We ran HLE17 on cubic Mg₇ZnSn₄ [P-43m, #215] (fixed Mg₇ZnGe₄ cell) and found that its computed band-gap energy is 0.00 eV.